With LDA, we obtain for ordered Ga0.5Al0.5Sb (P-4m2, No. 115) ((001) biaxial strain, ε∥ = -3%, ε⊥ = 0) a computed band gap of 0.32 eV. Calculations on a freestanding sheet of tin sulfide (SnS) with PET-OMAD-S (machine-learned potential) yield a mean in-plane Young's modulus of the sheet of 27.90 N/m. Calculations on Pb8Cd2S5Te5 (Cm, No. 8) with PBE yield a shortest distance from Cd to its first shell of neighbours of 2.616 Å and a longest distance from Cd to its first shell of neighbours of 2.929 Å. With PET-OMAD-S (machine-learned potential), we obtain for cubic CsSnBr3 (Pm-3m) (-1% biaxial strain in the (110) plane) an energy relative to the unstrained cell of 0.854 meV/atom and a mean in-plane stress, positive in tension of -0.361 GPa.